Formula & Space group & Case & Method & E_form [eV] \\
\hline
InGaAl2N4 (indium gallium aluminum nitride) & P-42m & neutral native N interstitial (N_{i}), 64-atom supercell, elemental reference states & PBEsol & 3.69 \\